{"formula": "gaseous Mo(CO)(PH3)⁻", "case": "doublet, rearranged, anion of: carbonyl(phosphine)molybdenum", "xc": "ωB97X-D3(BJ)", "zero-point energy [eV]": 0.833, "lowest harmonic wavenumber [cm-1]": 93, "highest harmonic wavenumber [cm-1]": 2418}
{"formula": "gaseous ZnEt(nPr)⁺", "case": "doublet, cation of: ethyl(propyl)zinc", "xc": "ωB97X-D3(BJ)", "zero-point energy [eV]": 4.236}
{"formula": "gaseous Mo(cod)⁺", "case": "quartet, cation of: (1,5-cyclooctadiene)molybdenum", "xc": "ωB97X-D3(BJ)", "remark": "a ground state's spin is unsure", "zero-point energy [eV]": 4.975}
{"formula": "gaseous ClO⁻", "case": "singlet, anion of: chlorine monoxide", "xc": "ωB97X-D3(BJ)", "zero-point energy [eV]": 0.044, "harmonic wavenumber [cm-1]": 706}
{"formula": "gaseous ZnEt2(AsH3)⁺", "case": "doublet, cation of: (arsine)diethylzinc", "xc": "ωB97X-D3(BJ)", "zero-point energy [eV]": 4.156}
{"formula": "gaseous CoMe⁻", "case": "quartet, anion of: methylcobalt", "xc": "ωB97X-D3(BJ)", "remark": "a ground state's spin is unsure", "zero-point energy [eV]": 0.896, "lowest harmonic wavenumber [cm-1]": 424, "highest harmonic wavenumber [cm-1]": 3054}
{"formula": "gaseous MoCp2F2⁻", "case": "quartet, rearranged, anion of: bis(cyclopentadienyl)difluoromolybdenum", "xc": "ωB97X-D3(BJ)", "zero-point energy [eV]": 4.636}
{"formula": "gaseous GeF(OH)⁻", "case": "doublet, anion of: fluoro(hydroxo)germanium", "xc": "ωB97X-D3(BJ)", "zero-point energy [eV]": 0.383}